[DFT-HSE06] KNa2YBr3Cl3 (P1) (remark: doubtful): mean electron effective mass = 0.41 m_e
[DFT-HSE06] LaSeCl(100) surface (Pnma, no. 62), 18.8 Å film: electron affinity = 4.4 eV